With PET-OMat-S (machine-learned potential), we obtain for the neutral point defect Se_S (site 3 of 3) in Mo₄Se₄TeS₃ (Cm, #8) (24-atom cell, from the pure elements) (remark: doubtful: it includes the strain energy of another functional's geometry) a formation energy of 0.44 eV. Calculations on the (100) surface of HgZn4Se4Te (Imm2) (4.2 Å film) with PBE yield a mean NN distance of 2.451 angstrom, a vertical distance between the film's topmost and bottommost nuclei of 2.894 angstrom and a minimum nearest-neighbour distance of 2.393 angstrom. Calculations on the point defect Ga_W in WMo₃S₈ (P-6m2, #187) (1 in 4) with PBE+D3(BJ) yield a substitutional energy of 4.67 eV. Calculations on the neutral point defect V_O in GeSiN₂O (P2₁, #4) (30-atom cell) with r²SCAN yield a calculated width of the largest electronic gap close to EF of 4.154 eV and a calculated energy separation between the highest filled and lowest empty states of 4.154 eV.